Computed values

## orthorhombic Ta3ZnN (Cmcm, #63)
GGA-PBEsol results
mean density of states in a window of roughly ±0.2 eV centred on E_F: 0.404 states/eV per atom

## monoclinic PtAuS2 (P2/m, #10)
mBEEF results
mean density of states in a window of roughly ±0.2 eV centred on E_F: 0.195 states/eV per atom

## tetragonal Sr2Pd3AuBi4 (P-4m2, #115)
optB86b-vdW results
mean density of states in a window of roughly ±0.2 eV centred on E_F: 0.435 states/eV per atom

## rhombohedral CuCN2 (R-3m, #166), -4.5% uniaxial strain along [0001], other dimensions held
r²SCAN+D3(BJ) results
mean density of states in a window of roughly ±0.2 eV centred on E_F: 0.452 states/eV per atom
average Fermi velocity: 4.157 10⁵ m/s

## hexagonal SnTe2 (P63mc, #186), +1.5% uniaxial strain along [0001]
HSE06+D3(BJ) results
mean density of states in a window of roughly ±0.2 eV centred on E_F: 0.218 states/eV per atom

## hexagonal LaRhP (P63/mmc, #194)
GGA-PBEsol results
mean density of states in a window of roughly ±0.2 eV centred on E_F: 0.897 states/eV per atom
Hill shear modulus: 40.79 GPa
E_Hill: 110.5 GPa
elastic stiffness constant C11: 212.4 GPa
elastic stiffness constant C12: 136.9 GPa
elastic stiffness constant C13: 79.79 GPa

## cubic W (Pm-3n, #223), -0.5% uniaxial strain along [110]
MS1 results
remark: doubtful
mean density of states in a window of roughly ±0.2 eV centred on E_F: 0.342 states/eV per atom

## orthorhombic MoCo (Pnma, #62)
LDA (VWN) results
mean density of states in a window of roughly ±0.2 eV centred on E_F: 1.148 states/eV per atom

## hexagonal Mn5Ru (P-62m, #189)
MS-B86bl results
mean density of states in a window of roughly ±0.2 eV centred on E_F: 1.208 states/eV per atom

## cubic Fr2AgCl6 (Fm-3m, #225), at 1.5 GPa
MGGAC results
mean density of states in a window of roughly ±0.2 eV centred on E_F: 0.514 states/eV per atom

## rhombohedral YCuO3 (R-3c, #167), +1.6% biaxial strain in the (0001) plane
r²SCAN results
mean density of states in a window of roughly ±0.2 eV centred on E_F: 0.242 states/eV per atom
ΔE vs. the undeformed cell: 5.938 meV/atom
mean in-plane normal stress in the tension-positive convention: 5.504 GPa

## orthorhombic WRu (Pmma, #51)
WC results
mean density of states in a window of roughly ±0.2 eV centred on E_F: 1.034 states/eV per atom
average Fermi velocity: 3.868 10⁵ m/s

## Al2GaP2As (Immm), at 10 GPa
DFT-LDA results
mean density of states in a window of roughly ±0.2 eV centred on E_F: 0.408 states/eV per atom

## orthorhombic NiCu3Al4 (Cmmm, #65)
vdW-DF2 results
mean density of states in a window of roughly ±0.2 eV centred on E_F: 0.191 states/eV per atom

## CoNi5Ir (I4mm)
OFR2 results
mean density of states in a window of roughly ±0.2 eV centred on E_F: 1.430 states/eV per atom
DOS spin polarization near E_F: -54.01 %
max. atomic spin moment m_s: 1.816 Bohr magnetons

## Mn2Co3Pt2Ni (I-4m2)
r²SCAN results
mean density of states in a window of roughly ±0.2 eV centred on E_F: 0.757 states/eV per atom
DOS spin polarization near E_F: -50.78 %
max. atomic spin moment m_s: 3.765 Bohr magnetons

## TiB (Pnma), +4.5% uniaxial strain along [100]
AM05 results
mean density of states in a window of roughly ±0.2 eV centred on E_F: 0.516 states/eV per atom

## MnCo4Al2Cd (Pmmm), on the lattice of MnCo4Al2In
r²SCAN+rVV10 results
mean density of states in a window of roughly ±0.2 eV centred on E_F: 0.535 states/eV per atom
DOS spin polarization near E_F: 3.90 %
max. atomic spin moment m_s: 3.138 Bohr magnetons

## monoclinic ZrWV2C4 (C2/m, #12)
GGA-PBEsol results
mean density of states in a window of roughly ±0.2 eV centred on E_F: 0.424 states/eV per atom
Hill shear modulus: 194.9 GPa
E_Hill: 480.6 GPa
Poisson's ratio (Voigt–Reuss–Hill average): 0.233
isotropic aggregate V_P: 7.989 km/s
transverse elastic wave velocity in the polycrystal: 4.713 km/s

## orthorhombic TiPtCoCu (Pmmm, #47)
MS2 results
mean density of states in a window of roughly ±0.2 eV centred on E_F: 0.269 states/eV per atom
average Fermi velocity: 3.543 10⁵ m/s

## rhombohedral Ta2Nb2VC5 (R3m, #160), +1.5% biaxial strain in the (0001) plane, other dimensions held
GGA-PBEsol results
mean density of states in a window of roughly ±0.2 eV centred on E_F: 0.390 states/eV per atom
mean in-plane normal stress in the tension-positive convention: 10.64 GPa

## orthorhombic Mo2W3Ni (Amm2, #38), at 8 GPa
WC results
mean density of states in a window of roughly ±0.2 eV centred on E_F: 1.186 states/eV per atom

## hexagonal AgAl3 (P63/mmc, #194)
SCAN results
mean density of states in a window of roughly ±0.2 eV centred on E_F: 0.427 states/eV per atom

## hexagonal Ti4AuC2As (P-6m2, #187), +4.5% uniaxial strain along [11-20], other dimensions held
r²SCAN results
mean density of states in a window of roughly ±0.2 eV centred on E_F: 0.696 states/eV per atom
ΔE vs. the undeformed cell: 20.60 meV/atom
tension-positive uniaxial stress: 10.61 GPa